Relaxed structures from a DFT study of interstitial As at the 90° Shockley partial in Si (Fd-3m)

They can include metastable forms and reference structures, such as a clean host or a free molecule. Learned potentials proposed many of the starting structures, and made any amorphous part.

The defect in the dipole's cell (AsSi576, charge +1), relaxed in r2SCAN:
577
Lattice="18.8433 -18.9121 -0.0004 21.0148 18.9121 -0.0003 0 0 15.3992" pbc="T T T"
Si 16.466 -12.981 0.039
Si 23.088 -12.99 0.043
Si 18.68 -12.199 0.035
Si 25.261 -12.155 0.038
Si 11.939 -9.828 0.025
Si 7.476 -6.653 0.048
Si 9.705 -5.785 0.043
Si 30.742 5.841 0.017
Si 32.971 6.693 0.035
Si 26.255 9.062 -0.002
Si 28.495 9.861 0.028
Si 15.179 12.16 0.034
Si 21.759 12.21 0.033
Si 17.353 12.987 0.031
Si 23.973 12.999 0.043
Si 21.014 -16.15 0.095
Si 16.576 -15.341 0.078
Si 9.695 -3.37 0.065
Si 31.845 -2.985 0.09
Si 5.071 -2.748 0.103
Si 35.379 2.775 0.087
Si 8.648 2.897 0.128
Si 30.742 3.432 0.05
Si 4.347 3.57 0.098
Si 17.266 15.337 0.071
Si 23.876 15.358 0.084
Si 19.436 16.16 0.086
Si 31.944 -0.679 0.231
Si 37.982 -0.392 0.169
Si 2.491 0.405 0.183
Si 35.736 0.417 0.185
Si 4.745 -0.392 0.255
Si 9.09 0.619 0.53
As 30.235 0.53 1.093
Si 11.358 0.629 1.425
Si 28.469 -0.739 1.73
Si 15.735 -0.395 1.694
Si 24.621 0.409 1.747
Si 26.36 -3.653 1.838
Si 13.145 -3.472 1.824
Si 19.887 -3.544 1.835
Si 28.581 -3.028 1.845
Si 15.443 -2.741 1.821
Si 22.12 -2.741 1.832
Si 22.371 -0.389 1.773
Si 17.994 0.395 1.76
Si 18.279 2.743 1.82
Si 24.953 2.751 1.835
Si 11.775 2.91 1.785
Si 20.514 3.55 1.834
Si 27.251 3.494 1.834
Si 13.989 3.596 1.805
Si 14.053 5.934 1.845
Si 21.936 -9.857 1.92
Si 15.301 -9.824 1.925
Si 28.52 -9.799 1.87
Si 24.13 -9.06 1.913
Si 17.531 -9.048 1.916
Si 30.736 -6.786 1.867
Si 17.556 -6.687 1.877
Si 24.131 -6.724 1.878
Si 26.332 -5.976 1.861
Si 13.083 -5.852 1.877
Si 19.787 -5.902 1.872
Si 20.629 5.908 1.87
Si 27.34 5.872 1.879
Si 29.603 6.631 1.944
Si 16.26 6.7 1.868
Si 22.862 6.701 1.88
Si 9.687 6.797 1.863
Si 16.285 9.043 1.908
Si 22.899 9.064 1.917
Si 11.903 9.808 1.867
Si 18.481 9.849 1.915
Si 25.13 9.849 1.928
Si 17.703 -16.141 2.014
Si 19.899 -15.35 2.012
Si 13.11 -12.978 1.968
Si 19.787 -12.997 1.967
Si 15.336 -12.19 1.959
Si 21.983 -12.207 1.963
Si 10.815 -9.021 1.953
Si 10.826 -6.618 1.956
Si 32.922 -6.004 1.971
Si 6.32 -5.886 1.978
Si 32.881 -3.676 2.049
Si 6.248 -3.514 2.016
Si 35.013 -2.794 2.008
Si 8.467 -2.648 2.026
Si 32.005 2.74 2.018
Si 5.442 2.768 2.034
Si 34.227 3.571 2.004
Si 7.569 3.661 2.04
Si 7.509 5.992 1.969
Si 29.611 9.036 1.953
Si 18.448 12.203 1.956
Si 25.109 12.219 1.963
Si 20.645 13 1.964
Si 20.543 15.355 2.007
Si 22.739 16.151 2.016
Si 34.657 -0.451 2.105
Si 1.423 -0.4 2.101
Si 39.033 0.413 2.093
Si 5.809 0.422 2.204
Si 8.088 -0.311 2.389
Si 32.392 0.394 2.442
Si 12.371 -0.304 3.419
Si 27.743 0.35 3.64
Si 14.663 0.406 3.595
Si 12.023 -2.646 3.74
Si 19.06 -0.402 3.696
Si 25.54 -0.415 3.722
Si 21.309 0.409 3.709
Si 14.994 2.749 3.722
Si 17.216 3.538 3.749
Si 10.774 3.758 3.735
Si 18.634 -9.846 3.847
Si 25.222 -9.832 3.843
Si 20.847 -9.057 3.841
Si 27.42 -9.061 3.8
Si 14.168 -9.048 3.846
Si 14.194 -6.667 3.807
Si 20.867 -6.701 3.805
Si 27.414 -6.743 3.789
Si 29.639 -6.078 3.79
Si 16.447 -5.903 3.797
Si 23.078 -5.905 3.8
Si 29.643 -3.778 3.789
Si 23.161 -3.552 3.768
Si 16.542 -3.54 3.754
Si 18.802 -2.754 3.757
Si 25.375 -2.771 3.759
Si 28.353 2.664 3.757
Si 21.596 2.759 3.758
Si 23.856 3.55 3.766
Si 17.324 5.894 3.788
Si 23.969 5.913 3.8
Si 10.781 6.063 3.775
Si 12.999 6.74 3.774
Si 19.538 6.697 3.799
Si 26.224 6.68 3.811
Si 13.002 9.061 3.795
Si 19.573 9.055 3.836
Si 26.256 9.06 3.848
Si 15.201 9.826 3.838
Si 21.788 9.85 3.846
Si 21.012 -16.153 3.945
Si 16.564 -15.349 3.932
Si 16.458 -12.988 3.891
Si 23.084 -12.995 3.894
Si 18.673 -12.205 3.887
Si 25.256 -12.164 3.889
Si 11.928 -9.847 3.877
Si 7.477 -6.655 3.896
Si 9.706 -5.786 3.893
Si 9.696 -3.371 3.914
Si 35.365 2.765 3.941
Si 30.717 3.368 3.913
Si 4.344 3.566 3.948
Si 30.715 5.791 3.885
Si 32.949 6.665 3.891
Si 28.496 9.858 3.877
Si 15.175 12.158 3.89
Si 21.758 12.209 3.884
Si 17.347 12.994 3.886
Si 23.972 12.998 3.893
Si 17.255 15.346 3.942
Si 23.876 15.357 3.934
Si 19.428 16.159 3.937
Si 31.763 -2.88 3.956
Si 5.071 -2.748 3.953
Si 37.937 -0.398 4.004
Si 2.489 0.403 4.033
Si 35.664 0.401 4.049
Si 8.649 2.898 3.977
Si 4.745 -0.393 4.105
Si 31.291 -0.605 4.368
Si 9.095 0.62 4.378
Si 29.013 -0.622 5.305
Si 11.36 0.63 5.274
Si 15.733 -0.396 5.547
Si 17.992 0.394 5.616
Si 11.776 2.911 5.635
Si 28.52 -9.803 5.722
Si 30.738 -6.8 5.725
Si 17.549 -6.695 5.729
Si 24.154 -6.702 5.727
Si 13.082 -5.854 5.728
Si 19.78 -5.907 5.725
Si 26.36 -5.937 5.709
Si 26.411 -3.601 5.681
Si 13.144 -3.473 5.674
Si 19.878 -3.549 5.691
Si 28.623 -2.907 5.667
Si 15.442 -2.742 5.673
Si 22.108 -2.744 5.691
Si 22.327 -0.391 5.659
Si 24.551 0.418 5.651
Si 18.279 2.742 5.671
Si 24.945 2.755 5.693
Si 20.514 3.549 5.687
Si 27.252 3.495 5.695
Si 13.989 3.597 5.654
Si 14.053 5.935 5.695
Si 20.63 5.908 5.72
Si 27.331 5.872 5.737
Si 16.26 6.7 5.718
Si 22.863 6.7 5.73
Si 9.688 6.794 5.713
Si 11.905 9.799 5.723
Si 13.092 -13.016 5.82
Si 19.788 -12.995 5.817
Si 15.319 -12.21 5.81
Si 21.986 -12.201 5.812
Si 15.291 -9.839 5.775
Si 21.944 -9.848 5.77
Si 17.522 -9.058 5.767
Si 10.813 -9.024 5.803
Si 24.14 -9.044 5.763
Si 10.826 -6.62 5.806
Si 32.913 -5.98 5.809
Si 6.321 -5.887 5.826
Si 7.51 5.99 5.819
Si 29.595 6.626 5.802
Si 16.284 9.043 5.758
Si 29.61 9.033 5.803
Si 22.9 9.063 5.766
Si 18.479 9.85 5.765
Si 25.131 9.847 5.777
Si 18.446 12.204 5.805
Si 25.111 12.218 5.811
Si 20.642 13.002 5.813
Si 17.701 -16.142 5.863
Si 19.898 -15.35 5.861
Si 32.85 -3.644 5.873
Si 6.25 -3.515 5.863
Si 34.985 -2.763 5.866
Si 8.469 -2.649 5.874
Si 1.408 -0.402 5.942
Si 39.007 0.408 5.93
Si 31.956 2.656 5.87
Si 5.443 2.768 5.883
Si 34.179 3.523 5.853
Si 7.571 3.66 5.889
Si 20.541 15.358 5.856
Si 22.737 16.151 5.864
Si 34.608 -0.417 6.008
Si 5.818 0.422 6.049
Si 8.094 -0.311 6.236
Si 32.324 0.316 6.222
Si 12.369 -0.304 7.27
Si 28.031 0.318 7.312
Si 14.66 0.407 7.446
Si 25.731 -0.399 7.482
Si 27.422 -9.054 7.649
Si 27.422 -6.735 7.636
Si 29.64 -6.056 7.633
Si 16.446 -5.904 7.649
Si 23.092 -5.891 7.647
Si 29.646 -3.751 7.606
Si 16.54 -3.541 7.606
Si 23.189 -3.535 7.613
Si 18.798 -2.754 7.612
Si 25.409 -2.743 7.595
Si 12.022 -2.646 7.59
Si 19.046 -0.401 7.561
Si 21.287 0.412 7.584
Si 14.993 2.75 7.572
Si 28.392 2.66 7.601
Si 21.594 2.761 7.613
Si 17.215 3.536 7.598
Si 23.856 3.555 7.623
Si 10.774 3.757 7.586
Si 17.325 5.891 7.636
Si 10.781 6.062 7.627
Si 13 6.738 7.626
Si 19.538 6.696 7.648
Si 13.004 9.057 7.649
Si 16.459 -12.987 7.739
Si 23.087 -12.992 7.743
Si 18.674 -12.202 7.735
Si 25.259 -12.16 7.738
Si 11.929 -9.848 7.726
Si 18.637 -9.842 7.696
Si 25.226 -9.827 7.692
Si 20.852 -9.051 7.69
Si 14.168 -9.048 7.696
Si 7.476 -6.655 7.746
Si 14.193 -6.668 7.658
Si 20.878 -6.693 7.653
Si 9.705 -5.786 7.743
Si 30.719 5.797 7.739
Si 23.966 5.916 7.656
Si 26.221 6.682 7.666
Si 32.95 6.665 7.74
Si 19.575 9.054 7.683
Si 26.255 9.061 7.7
Si 15.199 9.835 7.683
Si 21.788 9.848 7.694
Si 28.495 9.858 7.727
Si 15.17 12.171 7.728
Si 21.76 12.208 7.729
Si 17.345 12.999 7.733
Si 23.974 12.998 7.739
Si 21.016 -16.151 7.791
Si 16.561 -15.347 7.777
Si 9.695 -3.371 7.764
Si 31.774 -2.887 7.818
Si 5.074 -2.748 7.798
Si 35.363 2.759 7.787
Si 8.649 2.897 7.827
Si 30.726 3.38 7.761
Si 4.347 3.569 7.796
Si 17.247 15.351 7.781
Si 23.88 15.357 7.779
Si 19.424 16.161 7.785
Si 4.751 -0.392 7.943
Si 37.949 -0.394 7.865
Si 2.5 0.406 7.863
Si 35.687 0.401 7.906
Si 31.327 -0.61 8.225
Si 9.091 0.619 8.229
Si 11.357 0.629 9.125
Si 29.066 -0.614 9.16
Si 15.726 -0.395 9.401
Si 24.674 0.405 9.435
Si 26.429 -3.586 9.523
Si 13.142 -3.473 9.524
Si 19.892 -3.543 9.537
Si 28.644 -2.897 9.504
Si 15.44 -2.741 9.524
Si 22.128 -2.736 9.533
Si 22.407 -0.388 9.478
Si 17.981 0.396 9.474
Si 18.276 2.744 9.523
Si 24.97 2.751 9.535
Si 11.775 2.91 9.486
Si 27.272 3.486 9.536
Si 13.988 3.597 9.506
Si 20.511 3.552 9.539
Si 14.053 5.935 9.547
Si 15.296 -9.835 9.624
Si 21.949 -9.843 9.619
Si 28.522 -9.798 9.571
Si 17.527 -9.053 9.616
Si 24.145 -9.037 9.612
Si 30.739 -6.786 9.568
Si 17.556 -6.691 9.577
Si 24.163 -6.694 9.575
Si 13.081 -5.853 9.577
Si 19.789 -5.901 9.573
Si 26.369 -5.925 9.555
Si 20.628 5.91 9.572
Si 27.339 5.867 9.582
Si 16.26 6.699 9.564
Si 22.86 6.703 9.583
Si 9.688 6.798 9.563
Si 16.286 9.04 9.598
Si 22.899 9.066 9.617
Si 11.905 9.809 9.57
Si 18.482 9.848 9.611
Si 25.129 9.852 9.627
Si 18.452 12.2 9.646
Si 17.71 -16.137 9.705
Si 19.905 -15.344 9.708
Si 13.097 -13.011 9.669
Si 19.795 -12.989 9.664
Si 15.324 -12.205 9.658
Si 21.991 -12.196 9.661
Si 10.814 -9.022 9.652
Si 10.825 -6.618 9.656
Si 32.92 -5.983 9.661
Si 6.319 -5.883 9.675
Si 32.866 -3.651 9.725
Si 6.248 -3.512 9.713
Si 34.998 -2.762 9.717
Si 8.467 -2.647 9.724
Si 31.967 2.66 9.717
Si 5.442 2.768 9.732
Si 34.189 3.53 9.701
Si 7.57 3.661 9.739
Si 7.51 5.992 9.669
Si 29.598 6.632 9.652
Si 29.611 9.037 9.653
Si 25.108 12.221 9.661
Si 20.648 12.998 9.658
Si 20.549 15.353 9.696
Si 22.744 16.151 9.709
Si 1.446 -0.399 9.779
Si 39.07 0.42 9.753
Si 34.638 -0.413 9.863
Si 5.808 0.422 9.899
Si 8.087 -0.311 10.087
Si 32.351 0.322 10.075
Si 12.364 -0.304 11.121
Si 28.066 0.32 11.174
Si 25.764 -0.398 11.333
Si 14.654 0.407 11.298
Si 25.423 -2.739 11.44
Si 12.02 -2.645 11.44
Si 19.073 -0.401 11.396
Si 21.33 0.408 11.404
Si 14.992 2.749 11.423
Si 17.213 3.541 11.449
Si 10.773 3.758 11.436
Si 18.644 -9.835 11.545
Si 25.228 -9.823 11.541
Si 14.172 -9.043 11.544
Si 20.858 -9.045 11.539
Si 27.425 -9.048 11.498
Si 14.196 -6.663 11.506
Si 20.884 -6.688 11.502
Si 27.427 -6.727 11.483
Si 29.646 -6.047 11.483
Si 16.45 -5.9 11.496
Si 23.099 -5.885 11.495
Si 29.654 -3.741 11.452
Si 16.545 -3.538 11.453
Si 23.199 -3.53 11.459
Si 18.805 -2.751 11.456
Si 28.405 2.667 11.454
Si 21.602 2.759 11.457
Si 23.863 3.548 11.462
Si 17.322 5.896 11.487
Si 23.97 5.912 11.502
Si 10.78 6.063 11.476
Si 12.998 6.743 11.476
Si 19.537 6.699 11.499
Si 26.224 6.685 11.507
Si 13.002 9.065 11.498
Si 19.574 9.056 11.533
Si 26.255 9.064 11.546
Si 15.206 9.82 11.528
Si 21.787 9.851 11.546
Si 21.015 -16.15 11.642
Si 16.579 -15.334 11.625
Si 16.472 -12.977 11.586
Si 23.088 -12.99 11.592
Si 18.685 -12.194 11.583
Si 25.26 -12.157 11.587
Si 11.933 -9.84 11.575
Si 7.474 -6.649 11.594
Si 9.704 -5.784 11.592
Si 9.694 -3.369 11.614
Si 35.387 2.775 11.628
Si 30.741 3.393 11.605
Si 4.347 3.569 11.646
Si 30.726 5.809 11.587
Si 32.958 6.675 11.588
Si 28.493 9.866 11.573
Si 15.187 12.149 11.565
Si 21.759 12.21 11.582
Si 17.358 12.988 11.576
Si 23.973 13 11.592
Si 17.272 15.337 11.615
Si 23.877 15.359 11.631
Si 19.444 16.157 11.625
Si 31.79 -2.89 11.669
Si 5.072 -2.747 11.651
Si 38.034 -0.39 11.676
Si 2.492 0.405 11.726
Si 35.819 0.43 11.68
Si 8.647 2.898 11.677
Si 4.746 -0.392 11.802
Si 31.368 -0.611 12.088
Si 9.087 0.62 12.08
Si 29.09 -0.603 13.042
Si 11.353 0.629 12.976
Si 15.734 -0.395 13.243
Si 28.646 -2.881 13.347
Si 22.403 -0.389 13.325
Si 17.994 0.396 13.309
Si 24.669 0.405 13.273
Si 11.774 2.91 13.335
Si 28.522 -9.797 13.419
Si 30.74 -6.775 13.421
Si 17.558 -6.686 13.425
Si 24.164 -6.692 13.425
Si 19.79 -5.899 13.42
Si 26.372 -5.922 13.405
Si 13.084 -5.85 13.426
Si 26.431 -3.583 13.373
Si 13.145 -3.471 13.373
Si 19.893 -3.541 13.384
Si 15.443 -2.74 13.371
Si 22.128 -2.737 13.378
Si 18.28 2.744 13.369
Si 24.966 2.752 13.383
Si 27.261 3.504 13.371
Si 13.987 3.597 13.355
Si 20.515 3.551 13.383
Si 14.052 5.935 13.395
Si 20.629 5.909 13.419
Si 27.34 5.882 13.427
Si 16.259 6.701 13.417
Si 22.862 6.701 13.429
Si 9.688 6.799 13.413
Si 11.903 9.817 13.423
Si 13.116 -12.987 13.515
Si 19.794 -12.989 13.515
Si 15.34 -12.192 13.506
Si 21.991 -12.196 13.511
Si 15.303 -9.824 13.473
Si 21.95 -9.842 13.469
Si 10.816 -9.016 13.501
Si 17.533 -9.047 13.464
Si 24.146 -9.036 13.461
Si 10.827 -6.614 13.505
Si 32.94 -6.019 13.496
Si 6.319 -5.885 13.527
Si 32.908 -3.698 13.54
Si 35.029 -2.778 13.544
Si 34.218 3.559 13.547
Si 7.51 5.993 13.518
Si 29.598 6.652 13.493
Si 16.285 9.044 13.455
Si 29.609 9.05 13.498
Si 22.899 9.064 13.466
Si 18.482 9.847 13.463
Si 25.13 9.85 13.476
Si 18.452 12.199 13.5
Si 25.108 12.22 13.512
Si 20.646 13.001 13.512
Si 17.71 -16.137 13.558
Si 19.905 -15.345 13.559
Si 6.247 -3.513 13.565
Si 8.466 -2.648 13.575
Si 1.429 -0.398 13.647
Si 34.831 -0.409 13.603
Si 39.041 0.415 13.63
Si 32.002 2.707 13.558
Si 5.441 2.769 13.583
Si 7.569 3.661 13.59
Si 20.547 15.357 13.551
Si 22.742 16.153 13.564
Si 32.648 0.408 13.716
Si 5.809 0.422 13.753
Si 8.086 -0.311 13.939
Si 12.369 -0.304 14.969
Si 27.982 0.343 15.007
Si 14.661 0.406 15.143
Si 19.066 -0.4 15.24
Si 25.692 -0.417 15.204
Si 21.317 0.41 15.247
Si 27.429 -9.042 15.347
Si 27.431 -6.718 15.334
Si 29.651 -6.015 15.338
Si 16.452 -5.897 15.345
Si 23.089 -5.896 15.344
Si 29.651 -3.691 15.302
Si 16.546 -3.536 15.302
Si 23.182 -3.54 15.31
Si 18.805 -2.75 15.304
Si 25.407 -2.765 15.296
Si 12.022 -2.645 15.29
Si 14.994 2.749 15.271
Si 28.387 2.708 15.296
Si 21.599 2.76 15.305
Si 17.216 3.538 15.297
Si 23.86 3.549 15.31
Si 10.773 3.758 15.286
Si 17.324 5.894 15.337
Si 10.78 6.063 15.325
Si 12.999 6.74 15.324
Si 19.538 6.697 15.348
Si 13.003 9.06 15.345
Si 18.639 -9.839 15.395
Si 25.23 -9.82 15.39
Si 20.853 -9.051 15.388
Si 14.177 -9.035 15.394
Si 14.199 -6.658 15.356
Si 20.876 -6.694 15.35
Si 23.969 5.912 15.35
Si 26.223 6.682 15.359
Si 19.574 9.055 15.385
Si 15.203 9.827 15.387
Si 21.788 9.85 15.395
